Formula	Symmetry	System	Theory	Remark	Result
C8H6Se2	P21/c	-	r2SCAN+D3(BJ)	without LO-TO splitting	highest Γ-point phonon frequency 3237 cm^-1
SnAl2Mn3	Cmmm	-	PBEsol	-	electronic DOS in a window of about ±0.2 eV centered on the Fermi energy 0.574 states/eV per atom; spin polarization P close to the Fermi level -43.37 %; highest spin magnetic moment among all atomic sites 2.344 μ_B; magnetocrystalline anisotropy energy E_MCA (positive favors an easy axis) -0.082 meV per atom; E_MCA/V (easy axis positive) -0.945 MJ/m³; μ_orb of the most magnetic element 0.032 μ_B
TiMgO3	P4mm	-	vdW-DF2	doubtful	harmonic average of the effective mass of holes over crystal directions 1.443 m0
Nb3TiC4	Pmm2	-	PET-OMat-S (machine-learned potential)	-	lowest zone-center optical phonon frequency (negative if imaginary) -79.64 cm^-1
ZnLiCa2Ba2	Amm2	-	PET-OMat-S (machine-learned potential)	-	V/N 40.9 A^3/atom
SrPbBi2	P4/mmm	-	HSE06	-	electronic DOS in a window of about ±0.2 eV centered on the Fermi energy 0.518 states/eV per atom; average Fermi velocity 7.500 10⁵ m/s
Sc4Se3Te3	R-3m	-	rev-vdW-DF2	-	V/N 26.6 A^3/atom
BiSbS4	P1	-	HSE06+D3	doubtful: the cells may differ in a second way, such as a distortion that only some of them made, so their differences needn't come from the stated change	calculated band gap 1.81 eV
1T-HfSe2	-	uniaxially strained by -1.5% along [0001]	r2SCAN+D3(BJ)	-	average electron effective mass 0.49 m0
PdSr3Ca	I4mm	constrained to the BaSr3Pd lattice	PBEsol	-	second-order elastic constant C33 18.87 GPa; second-order elastic constant C44 9.09 GPa; Poisson's ratio νH in the Hill approximation 0.196; isotropic aggregate VP 2.967 km s⁻¹; polycrystalline shear wave velocity 1.825 km s⁻¹; Debye temperature from elastic constants 168.8 K
FeCa2O3Br	P4/nmm	-	HISS	not the ground state	highest spin magnetic moment among all atomic sites 4.090 μ_B
Mg3Pd4Pb2	P-3m1	-	MVS	-	electronic DOS in a window of about ±0.2 eV centered on the Fermi energy 0.276 states/eV per atom
VZr2HfN4	C2	NSP calculation	OFR2	doubtful: it includes the strain energy of another functional's geometry	ΔE with respect to the FM-initialized state 203.5 meV per V atom
Al2Ga2As3Sb	P3m1	-	PET-OMat-S (machine-learned potential)	-	isotropic shear modulus μ (Hill approximation) 33.81 GPa; Hill Young's modulus EH 84.44 GPa; second-order elastic constant C11 103.1 GPa; second-order elastic constant C12 35.39 GPa; second-order elastic constant C13 26.55 GPa; second-order elastic constant C33 121.4 GPa
Ce4Pt3GeIn2	Amm2	-	HSE06	-	V/N 22.7 A^3/atom
SnCoV2	Immm	-	PET-OMat-S (machine-learned potential)	-	formation energy from the elements -0.05 eV atom⁻¹
FeNb8	Fmmm	under 4 GPa pressure	vdW-DF2	-	calculated band gap 0.00 eV
SnAg2STe2	P3m1	-	r2SCAN-L	-	V/N 24.6 A^3/atom
MnCu2GeS2Te2	C2	-	r²SCAN	-	V/N 23.1 A^3/atom
Mn2CrMgB4	Pmmm	-	PBEsol	without LO-TO splitting	highest Γ-point phonon frequency 941 cm^-1
W3MoS8	Imm2	uniaxially strained by -1.5% along [100]	r2SCAN+D3(BJ)	-	harmonic average of the effective mass of holes over crystal directions 0.692 m0; E_strained − E_unstrained 3.200 meV per atom; σ_uniaxial (tensile > 0) -3.770 GPa
Ag7Cd	Fmmm	-	rMS-RPBEl	-	electronic DOS in a window of about ±0.2 eV centered on the Fermi energy 0.266 states/eV per atom
Cd3Hg2ZnTe6	Cm	-	PBEsol	-	formation energy from the elements -0.30 eV atom⁻¹
TiVCN	R3m	-	PBEsol	-	V/N 9.1 A^3/atom